First-principles data

Compound	Case	Functional	Remark	Result
amorphous SiO2 surface carrying 4.1 × 10¹⁴ OH/cm²	band of the antisymmetric C-H stretch of CH3 bonded to Si (4 modes per cell) at the reacting site after the step O-H* + SiMe3(NEt2) → O-SiMe2(NEt2)* + CH4, 1.5 nm² cell	r²SCAN+rVV10	one small patch, and a learned potential made the glass; the product may have lower forms	bond length averaged over the stretching bonds 1.093 Å; Cartesian force constant of the bonded pair projected onto the bond axis 30.2 eV/Å²
reaction of H3PO4 with Si(OH)2F–OSi(OH)3 (model compound for SiO2) that cleaves the Si–O linkage in aqueous solution	1 further explicit water, etchant at 1 mol/L, associative path	ωB97M-V/SMD//B3LYP-D4	this method missed its lab check	in vacuo electronic energy contribution to the free energy of activation at 25 °C -38.9 kJ mol⁻¹; implicit-solvent correction to the activation free energy at 25 °C 16.4 kJ mol⁻¹; ZPE contribution to ΔG‡ at 25 °C 13.3 kJ mol⁻¹; ΔH‡_thermal (25 °C, excl. ZPE) -4.6 kJ mol⁻¹; activation entropy term −TΔS‡ at 25 °C 64.8 kJ mol⁻¹